Q: What does MVS give for CrS (space group P63/mmc) (remark: not the ground state)?
A: The calculated bandgap is 0.00 eV.

Task: estimate the r2SCAN meta-GGA result for Au2IrLa4Rh3 (space group Cm) (+2.25% uniaxial strain along [100], other dimensions held).
Answer: DOS within ~0.2 eV of E_F 0.638 states/eV per atom, strain energy E_s 3.712 meV per atom and uniaxial stress (+ tensile, − compressive) 2.304 GPa

Q: What does HSE06 hybrid DFT give for HfTe6VW (space group P3m1)?
A: The magnetic moment is 0.14 Bohr magnetons per atom.

Task: estimate the WC result for Hf3TiO8 (space group R-3m).
Answer: m_e* 2.30 mₑ